## bare tungsten(110), reaction Hf(NMe2)4 → C8H23HfN4* + H* (by C-H scission; Hf(NMe2)4 = tetrakis(dimethylamido)hafnium) at a full inhibitor layer of benzoic acid (bound by PhCOOH → C7H5O2* + ½ H2; 2.0 per nm²), 1.48 nm² of surface per supercell
optB88-vdW//r²SCAN+rVV10 results
remark: not checked against measurements
TS energy relative to separated reactants: -0.20 eV
reaction barrier from the adsorbed state: 0.86 eV
ETS(inhibited) − ETS(uninhibited), each at its best site: 2.72 eV
reaction energy to the adsorbed products, relative to the separated reactants: -1.05 eV